{"formula": "HfFe", "sg": "Fd-3m", "xc": "DFT-r2SCAN", "V/N [Å³ per atom]": 17}
{"formula": "Co5Ge", "sg": "C2/m", "xc": "DFT-r2SCAN", "modulus of rigidity [GPa]": 72, "elastic modulus [GPa]": 194}